We ran LDA on ScTaPb₂Ge₂ (C2) (under biaxial strain of +3% in the (100) plane) and found that its density of states N(E) averaged over approximately EF ± 0.2 eV is 0.474 states/eV per atom.
When YGe₂ (P6/mmm) is calculated with r2SCAN, the density of states N(E) averaged over approximately EF ± 0.2 eV is 0.448 states/eV per atom and the average Fermi velocity is 7.264 10⁵ m/s.
We ran PBE on Pd4GeSi (C2/m) and found that its density of states N(E) averaged over approximately EF ± 0.2 eV is 0.480 states/eV per atom.
We ran optB88-vdW on GaVS₂Se₂ (P6̄m2) and found that its density of states N(E) averaged over approximately EF ± 0.2 eV is 0.708 states/eV per atom, its spin polarization near EF is -35.91 % and its highest spin moment of any atom is 0.937 μB.
When Mo₃Re₇ (P3m1) is calculated with PBEsol, the density of states N(E) averaged over approximately EF ± 0.2 eV is 0.983 states/eV per atom.
We ran RPBE on ordered Ta₀.₂₅Nb₀.₇₅As₀.₂₅P₀.₇₅ (Pmm2) ([100] axis strained uniaxially by +1.5%) (remark: doubtful) and found that its density of states N(E) averaged over approximately EF ± 0.2 eV is 0.114 states/eV per atom.
When a two-dimensional crystal of SrZrTe₆ (biaxial in-plane strain ε = -0.75%) is calculated with AM05, the density of states N(E) averaged over approximately EF ± 0.2 eV is 0.367 states/eV per atom.
When In₂SbBi (P2₁/m) (under biaxial strain of +0.8% in the (001) plane) is calculated with PBEsol, the density of states N(E) averaged over approximately EF ± 0.2 eV is 0.267 states/eV per atom and the mean in-plane stress (negative in compression) is 0.438 GPa.
We ran PBEsol on Hf₂TiVN₄ (Cmmm) (under biaxial strain of -1% in the (001) plane) and found that its density of states N(E) averaged over approximately EF ± 0.2 eV is 0.428 states/eV per atom, its spin polarization near EF is -2.57 %, its highest spin moment of any atom is 1.089 μB, its strain energy is 3.929 meV per atom and its mean in-plane stress (negative in compression) is -5.940 GPa.
We ran r2SCAN on SbVO4 (I-4m2) (remark: not the ground state) and found that its density of states N(E) averaged over approximately EF ± 0.2 eV is 0.181 states/eV per atom, its spin polarization near EF is 85.04 % and its highest spin moment of any atom is 1.484 μB.
We ran PBEsol on Sr₂TiMoO₆ (I4/m) (under biaxial strain of -1% in the (110) plane) and found that its density of states N(E) averaged over approximately EF ± 0.2 eV is 0.305 states/eV per atom, its highest spin moment of any atom is 0.000 μB, its strain energy is 3.314 meV per atom and its mean in-plane stress (negative in compression) is -4.456 GPa.
When bismuth dioxide (BiO₂) (P4₂/mnm) is calculated with TPSS, the density of states N(E) averaged over approximately EF ± 0.2 eV is 0.370 states/eV per atom.
When Si₃Ge₂Sn (P3m1) (under biaxial strain of -1.2% in the (101̄0) plane) is calculated with PBEsol, the density of states N(E) averaged over approximately EF ± 0.2 eV is 0.100 states/eV per atom, the strain energy is 3.057 meV per atom and the mean in-plane stress (negative in compression) is -1.745 GPa.
We ran optB86b-vdW on GeGa₂Te₄ (R3̄m) ([0001] axis strained uniaxially by +3%) and found that its density of states N(E) averaged over approximately EF ± 0.2 eV is 0.376 states/eV per atom.
We ran WC on NaMoO₂ (R3̄m) (under biaxial strain of +1.2% in the (0001) plane) and found that its density of states N(E) averaged over approximately EF ± 0.2 eV is 0.282 states/eV per atom and its average Fermi velocity is 6.147 10⁵ m/s.
We ran revPBE on Ru₂FeV (Fm3̄m) (at the lattice parameters of Ru₂FeSn) and found that its density of states N(E) averaged over approximately EF ± 0.2 eV is 0.607 states/eV per atom, its average Fermi velocity is 3.104 10⁵ m/s, its spin polarization near EF is -19.04 % and its highest spin moment of any atom is 3.253 μB.
We ran PBE on AgSi3 (P63/mmc) (remark: doubtful) and found that its density of states N(E) averaged over approximately EF ± 0.2 eV is 0.368 states/eV per atom.
When 2H-tantalum disulfide is calculated with vdW-DF-C09, the density of states N(E) averaged over approximately EF ± 0.2 eV is 0.766 states/eV per atom.
We ran PBEsol on FePtNi6 (P4/mmm) (+3% uniaxial strain along [100], other dimensions held) and found that its density of states N(E) averaged over approximately EF ± 0.2 eV is 1.284 states/eV per atom, its spin polarization near EF is -64.37 %, its highest spin moment of any atom is 2.833 μB, its strain energy is 9.156 meV per atom and its uniaxial stress σ (positive in tension) is 8.764 GPa.
We ran LDA on SrNb2C2 (P2/m) (+2% biaxial strain in the (010) plane, other dimensions held) and found that its density of states N(E) averaged over approximately EF ± 0.2 eV is 0.619 states/eV per atom.
When Mn₃FePd₃Ni (Imm2) ([100] axis strained uniaxially by -1.5%) is calculated with PBEsol (remark: not the ground state), the density of states N(E) averaged over approximately EF ± 0.2 eV is 0.822 states/eV per atom, the spin polarization near EF is -56.55 %, the highest spin moment of any atom is 3.613 μB, the strain energy is 0.863 meV per atom and the uniaxial stress σ (positive in tension) is -1.298 GPa.
We ran TPSS on ZrHf₂NbN₄ (Cmmm) and found that its density of states N(E) averaged over approximately EF ± 0.2 eV is 0.370 states/eV per atom.
We ran r2SCAN on NiRu (R3̄m) (under biaxial strain of +3.6% in the (0001) plane) and found that its density of states N(E) averaged over approximately EF ± 0.2 eV is 1.482 states/eV per atom, its average Fermi velocity is 3.058 10⁵ m/s, its strain energy is 50.81 meV per atom and its mean in-plane stress (negative in compression) is 17.31 GPa.
We ran PBEsol on CoPtCu (P3m1) (at the lattice parameters of CoNiCu) and found that its density of states N(E) averaged over approximately EF ± 0.2 eV is 0.752 states/eV per atom, its spin polarization near EF is -58.78 % and its highest spin moment of any atom is 1.509 μB.